ferroelectric orthorhombic HfO2, H-H pair (H_i–H_i), defect charge +1, electron spin 1/2, point symmetry ~C1 | r2SCAN on HSE06 geometries (remark: this charge is never the stable one; the electron may be partly the host's own) | spin population summed over all H atoms 0.27 electrons | spin population summed over all Hf atoms 0.40 electrons | spin population summed over all O atoms 0.33 electrons